Computed values

WZrN2 in P-6m2, hexagonal by PBEsol => density of states within about 0.4 eV of the Fermi level 0.377 states/eV per atom
Cd2MgZnS2Se2 in Fmm2 by PBE => hole mass (harmonic mean over directions) 0.330 m_e, shear modulus (Hill average) 18.94 GPa, Young's modulus (Hill average) 50.72 GPa, highest zone-centre vibration of the computed cell 305.3 cm⁻¹, energy of mixing from CdZnSSe and CdMgSSe in the Pmm2 structure 0.845 meV/atom, Poisson's ratio (Hill average) 0.339
Zn5SeTe4 in Imm2, orthorhombic, (100) surface, 8.5 Å thick film by PBE+D3 (remark: doubtful: it includes the strain energy of another functional's geometry) => surface energy 0.5 J/m²
Ni2LuB2C in I4/mmm, tetragonal, (100) surface, 3.4 Å thick film by r2SCAN => density of states within about 0.2 eV of the Fermi level 0.490 states/eV per atom
ZnGeN2 in R3m, (11-20) surface, 8.1 Å film by PBE => electron affinity 5.1 eV
2H-SiC in P63mc, hexagonal, Bi substituting for Si, sublattice concentration 1/18 by r²SCAN+D3(BJ) (remark: doubtful) => net spin moment of the cell 0.926 μB
AgTiGe in P-62m, (10-10) surface, 11.7 Å film by PET-OMat-S (machine-learned potential) => surface energy 1.3 J/m²
BaEuTi2O6 in P4/mmm by PBEsol => formation energy -3.3 eV per atom
Bi2Ir in P21/c, monoclinic, (010) surface, 13.6 Å thick film by r²SCAN+SOC => work function 4.2 eV
InGaN2 in P3m1, (11-20) surface, 6.7 Å film by PBEsol => electron affinity 4.6 eV
Ge3Si5 in R3m, rhombohedral, Sb substituting for Ge (site 3 of 3), sublattice concentration 1/12 by PBEsol => substitution energy 0.9 eV
rock-salt TiC in Fm-3m, (110) surface, 15.3 Å film by PBE => surface energy 3.6 J/m² [experiment: TiC (Fm-3m): mean surface energy 1.19 J/m² (face)]
AgBF4 in Cmcm, orthorhombic by PET-MAD-S 1.6+D3(BJ) (machine-learned potential) => highest zone-centre vibration of the computed cell 1052 cm⁻¹
Ti2CdPb in Pmmm, In substituting for Cd, 1 in 8 by r2SCAN (remark: doubtful: it includes the strain energy of another functional's geometry) => substitution energy -0.4 eV
SnGe2O6 in C2, Bi substituting for Sn, 1 in 4 by RPBE => net spin moment of the cell 1 μB, largest spin moment on one atom 0.184 μB
Al2Ga in C2/m, monoclinic, (100) surface, 7.0 Å thick film by PBE => work function 3.8 eV
Cd4SSe3 in Cm, monoclinic, As substituting for Se (site 1 of 3), sublattice concentration 1/12 by r2SCAN (remark: doubtful: the moment doesn't fit the electron count, so bands are partly filled on this k-mesh) => net spin moment of the cell 0.775 μB, largest spin moment on one atom 0.215 μB
greenockite (CdS), (10-10) surface, 3.6 Å thick film by PET-OMAD-S+D3(BJ) (machine-learned potential) => surface energy 0.5 J/m²
ScIn2AlN4 in P2/m by PBE => formation energy -0.5 eV per atom
Ag4K3CsO4 in Imm2, orthorhombic by LDA => volume 22 Å³ per atom
WGeSn in C2/m, monoclinic, (100) surface, 8.6 Å thick film by PET-OMAD-S (machine-learned potential) => surface energy 1.1 J/m²
NbZrN2 in P-6m2, hexagonal, (11-20) surface, 9.2 Å thick film by PBE => mean distance to the nearest neighbour 2.148 Å, distance between the film's outermost nuclei 7.720 Å, shortest distance between two atoms 2.025 Å
ScYN2 in C2/m, monoclinic, (010) surface, 8.3 Å thick film by PBEsol => mean distance to the nearest neighbour 2.175 Å, distance between the film's outermost nuclei 6.592 Å, shortest distance between two atoms 2.042 Å
WGeSi in I4mm, (100) surface, 8.1 Å film by PBE (remark: doubtful: it includes the strain energy of another functional's geometry) => surface energy 2.2 J/m²